First-principles data

DFT (PBE) run on PbSbAsO6 (space group P312), (11-20) slab, 5.2 Å thick finished: electron affinity = 4.00 eV
DFT (PBEsol) run on wurtzite CdSe (space group P63mc), (10-10) surface, 14.9 Å film finished: electron affinity = 4.67 eV [experimental value: CdSe (wurtzite, P63mc): electron affinity = 4.95 eV (300 K)]
rev-vdW-DF2 run on CdCl2-type nickel chloride, sheet, 4-layer stack finished: electron affinity = 5.79 eV
rSCAN run on ordered PbSe0.6Te0.4 (space group C2/m), (100) slab, 12.7 Å thick finished: electron affinity = 3.86 eV
DFT (PBE) run on Sb3N5 (space group Cmcm), (001) slab, 15.6 Å thick finished: electron affinity = 5.37 eV
DFT (PBE) run on WSTe (space group R3m), sheet, 2-layer stack (remark: doubtful) finished: electron affinity = 5.66 eV
DFT (PBEsol) run on BaSrTiO4 (space group I4mm), (100) slab, 5.9 Å thick finished: electron affinity = 1.86 eV
PBE0@PBE run on Y2Bi2Se3Te3 (space group Cm), sheet, 1 layer (remark: doubtful) finished: electron affinity = 3.23 eV
BLYP run on GeSi2 (space group C2/c), (001) surface, 9.7 Å film, hydrogen-capped finished: electron affinity = 3.44 eV
r2SCAN+D3(BJ) run on Sr2PH (space group P3m1), (11-20) slab, 8.8 Å thick finished: electron affinity = 1.73 eV
r2SCAN meta-GGA run on BiSbSe3 (space group R3m), sheet, 1 ML (remark: doubtful) finished: electron affinity = 4.87 eV
PBE+D3(BJ) run on ordered WSe1.5S0.5 (space group Cm), sheet, 1 ML (remark: doubtful) finished: electron affinity = 3.69 eV